First-principles data

BEEF-vdW predicts that Cl replacing Te in CdI2-type TiTe2 (1 in 18) (remark: doubtful: it includes the strain energy of another functional's geometry) has a substitution energy of -1.2 eV.
PBEsol predicts that In replacing Ga (8-fold site) in Y3Ir2Ga9 in C2/m (1 in 18) has a substitution energy of 0.6 eV.
r²SCAN predicts that P substituting for As (site 1 of 3) in In2Ga4As5Sb in C2 (1 in 10) has a substitution energy of 0.0 eV.
PBEsol gives Li replacing Al in tetragonal Pt3Al in P4/mbm (1 in 8) (remark: doubtful) a substitution energy of 1.4 eV.
r²SCAN gives Ta replacing In in CdIn2O4 in I4_1/amd (1 in 8) (remark: doubtful) a substitution energy of -1.7 eV.
BEEF-vdW gives Ga substituting for Al (site 1 of 3) in TiAl5 in C2/m (1 in 30) (remark: doubtful: it includes the strain energy of another functional's geometry) a substitution energy of 0.2 eV.
SevenNet-0 (machine-learned potential) predicts that Ce replacing W in hexagonal WSi2 (1 in 9) has a substitution energy of -0.2 eV.
PBEsol gives Ga replacing Ni (next to 2 Ag, 4 Cu, 4 Ni and 2 Sn) in Ni8AgCu4Sn3 in Pmmm (1 in 16) a substitution energy of 0.1 eV.
PBEsol predicts that Ga replacing Zn (site 2 of 2) in CaAu6Zn6 in C2/m (1 in 12) has a substitution energy of 0.1 eV.
HSE06 gives Sn replacing Pb (4-fold site) in Pb7F12Br2 in P-6 (1 in 14) a substitution energy of 0.3 eV.
HSE06 gives Zn replacing Ga (site 1 of 3) in Y2Cu3InGa4 in C222 (1 in 12) a substitution energy of 0.5 eV.
PET-OMat-S (machine-learned potential) predicts that vanadium replacing Cr in Sc2CrH6 in Fm-3m (1 in 4) has a substitution energy of 0.6 eV.
MACE-MPA-0 (machine-learned potential) predicts that Mo substituting for Fe in MnFe3Si4 in R3 (1 in 12) has a substitution energy of 0.7 eV.
AM05 predicts that Cd replacing Na in NaHF2 in Pnnm (1 in 8) (remark: doubtful: it includes the strain energy of another functional's geometry) has a substitution energy of 4.0 eV.
PBEsol predicts that Br replacing Cl in Cu2Te2O5Cl2 in P-4 (1 in 8) (remark: not the ground state) has a substitution energy of 0.2 eV.
HSE06 predicts that Zn substituting for Al in Ce3AlC in Pm-3m (1 in 8) (remark: doubtful: it includes the strain energy of another functional's geometry) has a substitution energy of 0.9 eV.